At the transition-state theory on HSE06-D3(BJ)//r2SCAN+rVV10 level, (cyclopentadienyl)indium adsorbed on amorphous HfO2 film surface with an areal OH density of 6.7/nm² (10 Pa gas pressure, 1.19 nm² cell) (remark: not checked against measurements; one patch of a glass that a learned potential made) shows a log10 of the equilibrium fractional coverage by the intact molecule, ignoring reactions (250 °C) of -2.8.
According to transition-state theory on HSE06-D3(BJ)//r2SCAN+rVV10, the reaction O-H* + Hf(MeCp)2Me(OMe) → O-Hf(MeCp)2(OMe)* + CH4 (Hf(MeCp)2Me(OMe) = methoxo(methyl)bis(methylcyclopentadienyl)hafnium) on SiO2(101) (α-cristobalite, 4.9 single SiOH/nm²) (10 Pa gas pressure, 1.63 nm² cell) (remark: r2SCAN+rVV10 missed its lab check on sticking probabilities; an upper limit; with estimated vibrations) has a log10 of the net rate per site in s⁻¹, ignoring competing reactions (150 °C) of -1.9, a log10 of the net rate per site in s⁻¹, ignoring competing reactions (250 °C) of -2.5, a log10 of the net rate per site in s⁻¹, ignoring competing reactions (350 °C) of -2.8 and a log10 of the net rate per site in s⁻¹, ignoring competing reactions (450 °C) of -3.1.
According to transition-state theory on r2SCAN+rVV10, hydridodimethylaluminium adsorbed on a full inhibitor layer of aniline (bound by aniline → C6H6N* + ½ H2; 5.4 per nm²) on bare Cu(111) (1.48 nm² cell, gas at 10 Pa) (remark: not checked against measurements; with estimated vibrations) has a log10 of the equilibrium fractional coverage by the intact molecule, ignoring reactions (250 °C) of -8.3.
At the RPBE//r2SCAN+rVV10 level, an inhibitor layer of benzaldehyde (bound by benzaldehyde → benzaldehyde*) on TiN(100) (clean surface) (surface cell area 1.78 nm²) (remark: r2SCAN+rVV10 missed its lab check on layers' densities and losses) shows a reaction energy per added molecule (from 0 to 0.6 per nm²) of 0.01 eV.
At the transition-state theory on r2SCAN+rVV10 level, tetrakis(dimethylamido)hafnium adsorbed on a full inhibitor layer of acetone (bound by acetone → C3H5O* + ½ H2; 4.7 per nm²) on W (110), bare (surface cell area 1.48 nm²) (remark: not checked against measurements; with estimated vibrations) shows a Arrhenius activation energy of molecular desorption (250 °C) of 0.69 eV, a log10 of the prefactor of molecular desorption in s⁻¹ (250 °C) of 19.1, a log10 of the rate constant of molecular desorption in s⁻¹ (150 °C) of 10.8 and a log10 of the rate constant of molecular desorption in s⁻¹ (250 °C) of 12.4.
According to r2SCAN+rVV10, MoO2Cl2 adsorbed on a full inhibitor layer of aniline (bound by aniline → C6H6N* + ½ H2; 3.0 per nm²) on Rh (111), bare (surface cell area 0.99 nm²) (remark: not checked against measurements; r2SCAN+rVV10's magnetism here may be an artefact) has a molecular adsorption energy (negative if bound) of -1.09 eV.
According to transition-state theory on r2SCAN+rVV10, the reaction Hf(MeCp)2Me2 → Hf(MeCp)2Me* + Me* (Hf(MeCp)2Me2 = dimethylbis(methylcyclopentadienyl)hafnium) on Mo (110), bare (10 Pa gas pressure, 1.12 nm² cell) (remark: this method missed its lab check on sticking probabilities; from a constrained structure, not a true saddle; the adsorbed molecule has a nearly broken bond; with estimated vibrations) has a log10 of the prefactor of the reaction from the adsorbed state in s⁻¹ (250 °C) of 13.5 and a log10 of the rate constant of the reaction from the adsorbed state in s⁻¹ (250 °C) of 4.0.
At the rev-vdW-DF2//r2SCAN+rVV10 level, the reaction HfCp2Cl2 → Hf(C5H5)Cl2* + C5H5* (with further changes of bonds; HfCp2Cl2 = dichlorobis(cyclopentadienyl)hafnium) on disordered RuO2 adlayer on Ru(0001) with surface OH coverage of 3.8 per nm² (model of native RuOx on Ru) (surface cell area 1.57 nm²) (remark: r2SCAN+rVV10 missed its lab check on barriers; a lower path may exist; its electronic state is in doubt; one patch of a glass that a learned potential made; other bonds change too) shows a transition-state energy (relative to the separated reactants) of -0.19 eV.
According to transition-state theory on rev-vdW-DF2//r2SCAN+rVV10, the reaction N-H* + HfCp(NMe2)3 → N-Hf(NMe2)3* + CpH (HfCp(NMe2)3 = (cyclopentadienyl)tris(dimethylamido)hafnium) on NH2/H-terminated Si(100)-(2×1) (one of each per dimer, all NH2 on the same side of the dimer row) (10 Pa gas pressure, 1.18 nm² cell) (remark: this method missed its lab check on sticking probabilities; a higher saddle may lie on the way; crowded by its periodic images; with estimated vibrations) has a log10 of the rate constant of the reaction from the adsorbed state in s⁻¹ (250 °C) of -3.1.
At the transition-state theory on optB88-vdW//r2SCAN+rVV10 level, the reaction O-H* + Ru(EtCp)2 → O-Ru(EtCp)* + EtCpH (Ru(EtCp)2 = bis(ethylcyclopentadienyl)ruthenium) at a full inhibitor layer of ethanol (bound by EtOH + OH* → C2H5O* + H2O; 3.4 per nm²), less one molecule per cell, on amorphous MoO3 with an OH density of 4.1 nm⁻², as a model of native Mo oxide (10 Pa gas pressure, 1.46 nm² cell) (remark: not checked against measurements; from a constrained structure, not a true saddle; one patch of a glass that a learned potential made; the adsorbed precursor is ionized, so this holds only at about one per cell; with estimated vibrations) shows a log10 of the rate constant of the reaction from the adsorbed state in s⁻¹ (250 °C) of -1.1.
At the optB88-vdW//r2SCAN+rVV10 level, the reaction Ru(C5H5)(CO)2* + H2 → RuH(C5H5)(CO)2* + H* (with that H on an atom that held the fragment) on β-Si3N4(0001) with 6.0 OH and 6.0 NH per nm², carrying the product of O-H* + RuCpEt(CO)2 → O-Ru(C5H5)(CO)2* + C2H6 (surface cell area 1.50 nm²) (remark: not checked against measurements; the slab has a lower form) shows an activation barrier (from the adsorbed state) of 1.44 eV and a transition-state energy (relative to the separated reactants) of 1.33 eV.
At the transition-state theory on optB88-vdW//r2SCAN+rVV10 level, the reaction C7H18NSi* + H2O → SiMe3(NEt2) + OH* at a full inhibitor layer of (diethylamino)trimethylsilane (bound by SiMe3(NEt2) → SiC7H18N* + ½ H2; 1.9 per nm²) on Ru (0001), bare (10 Pa gas pressure, 1.57 nm² cell) (remark: r2SCAN+rVV10 missed its lab check on layers' densities and losses; includes a rearrangement of the surface) shows a Arrhenius activation energy of the reaction from the adsorbed state (250 °C) of 0.62 eV and a log10 of the rate constant of the reaction from the adsorbed state in s⁻¹ (250 °C) of 5.8.
At the r2SCAN+rVV10 level, H2 adsorbed on amorphous Al2O3 with 7.2 OH per nm², carrying the product of Mo(MeCp)(CO)2(NO) → Mo(MeCp)(CO)(NO)* + CO (surface cell area 1.11 nm²) (remark: not checked against measurements; one patch of a glass that a learned potential made; the slab has a lower form) shows a molecular adsorption energy (negative if bound) of -0.12 eV.
At the transition-state theory on optB88-vdW//r2SCAN+rVV10 level, the reaction Ru(dmbd)(CO)3 → C9H9O3Ru* + H* (by C-H scission; Ru(dmbd)(CO)3 = tricarbonyl(2,3-dimethylbutadiene)ruthenium) on TiC(100) (clean surface) (10 Pa gas pressure, 1.21 nm² cell) (remark: r2SCAN+rVV10 missed its lab check on sticking probabilities; with estimated vibrations) shows a log10 of the rate constant of the reaction from the adsorbed state in s⁻¹ (250 °C) of 0.9.
According to optB88-vdW//r2SCAN+rVV10, the reaction Hf(NMe2)4 → C8H23HfN4* + H* (by C-H scission, on the surface's metal atoms; Hf(NMe2)4 = tetrakis(dimethylamido)hafnium) at a full inhibitor layer of ethanol (bound by EtOH → C2H5O* + ½ H2; 7.8 per nm²), less one molecule per cell, on bare cubic TaN(100), distorted (1.54 nm² cell) (remark: not checked against measurements; its electronic state is in doubt; the ideal slab's distortion is peculiar to this cell) has a transition-state energy (relative to the separated reactants) of 1.54 eV, an activation barrier (from the adsorbed state) of 2.43 eV and a shift of the transition-state energy by the inhibitor (inhibited less uninhibited surface, each at its best site) of 4.49 eV.
According to transition-state theory on r2SCAN+rVV10, the reaction MoOF3* + H2 → MoHOF2* + HF on m-ZrO2(-111), hydroxylated with 4.5 μ2-OH per nm², bearing the product of O-H* + MoOF4 → O-MoOF3* + HF (10 Pa gas pressure, 1.33 nm² cell) (remark: not checked against measurements) has a Arrhenius activation energy of desorption of the gaseous product (250 °C) of 0.40 eV, a log10 of the prefactor of desorption of the gaseous product in s⁻¹ (250 °C) of 15.2 and a log10 of the rate constant of desorption of the gaseous product in s⁻¹ (250 °C) of 11.4.
According to optB88-vdW//r2SCAN+rVV10, MoCl5 adsorbed on a full inhibitor layer of (dimethylamino)trimethylsilane (bound by SiMe3(NMe2) + H* → SiC3H9* + C2H7N; 2.8 per nm²), less one molecule per cell, on hydroxylated wurtzite ZnO(0001), with 5.6 bridging OH per nm² (1.44 nm² cell) (remark: not checked against measurements; includes a rearrangement of the surface; the polar slab has an unscreened field) has a molecular adsorption energy (negative if bound) of -3.84 eV.
According to HSE06-D3(BJ)//r2SCAN+rVV10, the reaction MoO2Br* + H2 → MoHOBr(OH)* on AlN(0001) with its topmost Al atoms 75% NH2-capped and 25% NH3-capped, following MoO2Br2 chemisorption via N-H* + MoO2Br2 → N-MoO2Br* + HBr (surface cell area 1.00 nm²) (remark: not checked against measurements; the adsorbed and transition states count from slightly different forms of the surface; the polar slab has an unscreened field; the precursor's own reaction is doubtful; the reference surface relaxed to a lower form) has an activation barrier (from the adsorbed state) of 1.52 eV.
At the transition-state theory on rev-vdW-DF2//r2SCAN+rVV10 level, bis(ethylcyclopentadienyl)ruthenium adsorbed on a full inhibitor layer of butanethiol (bound by BuSH → C4H9S* + H*; 4.4 per nm²) on bare NiSi(010), in the setting Pnma, whose b is the shortest axis (1.13 nm² cell) (remark: not checked against measurements; the slab has a lower form; with estimated vibrations) shows a Arrhenius activation energy of molecular desorption (250 °C) of 0.59 eV, a log10 of the rate constant of molecular desorption in s⁻¹ (150 °C) of 11.2 and a log10 of the rate constant of molecular desorption in s⁻¹ (250 °C) of 12.6.
At the transition-state theory on rev-vdW-DF2//r2SCAN+rVV10 level, the reaction Ru(tmm)(CO)3 → Ru(tmm)(CO)2* + CO* (Ru(tmm)(CO)3 = tricarbonyl(trimethylenemethane)ruthenium) at a full inhibitor layer of aniline (bound by aniline → C6H6N* + ½ H2; 3.4 per nm²), less one molecule per cell, on bare WC(0001) with W termination (10 Pa gas pressure, 0.88 nm² cell) (remark: not checked against measurements; a higher saddle may lie on the way; a spectator ligand has slipped on or left its metal; the layer has a lower form; with estimated vibrations) shows a log10 of the rate constant of the reaction from the adsorbed state in s⁻¹ (250 °C) of 7.2.
According to transition-state theory on r2SCAN+rVV10, the reaction HfCl4 → HfCl3* + Cl* at a full inhibitor layer of butylphosphonic acid (bound by BuPO3H2 → PC4H10O3* + H*; 2.8 per nm²) on Co native oxide surface model: wurtzite CoO(0001), 5.7 OH/nm², all bridging (10 Pa gas pressure, 1.40 nm² cell) (remark: not checked against measurements; a higher saddle may lie on the way; from a constrained structure, not a true saddle; other bonds change too; the product can fall back, so it assumes a further step that takes 1 s; with estimated vibrations) has a log10 of the net rate per site in s⁻¹, ignoring competing reactions (150 °C) of 3.2, a log10 of the net rate per site in s⁻¹, ignoring competing reactions (250 °C) of 2.7 and a log10 of the net rate per site in s⁻¹, ignoring competing reactions (350 °C) of 0.5.